Computed values

Crystal; Symmetry; Case; Method; Remark; Result
InAsS₄; I-4; Si_{As}; r2SCAN+rVV10 with HSE06 band edges; -; "ε(0/−) − Ev 0.89 eV; Ec − ε(0/−) 2.05 eV"
beta-trisilicon tetranitride; -; Hf_{Si}-Hf_{Si}; hybrid DFT (HSE06); some electrons of Hf_Si–Hf_Si(-3) may be the host's own; "ε(2−/3−) − Ev 5.62 eV; Ec − ε(2−/3−) 0.16 eV"
SnGeS₃; P2₁/c; N_{S}, site 4e at 0.05 0.68 0.92; r2SCAN+rVV10 with HSE06 band edges; further charges may be stable; "ε(0/−) − Ev 0.19 eV; Ec − ε(0/−) 1.98 eV"
Be₃ZnRbF₉; P-6c2; O_{F}, site 6k at 0.42 0.28 0.25; r2SCAN with HSE06 band edges; -; "ε(+/0) − Ev 0.90 eV; Ec − ε(+/0) 7.90 eV; ε(0/−) − Ev 4.37 eV; Ec − ε(0/−) 4.44 eV"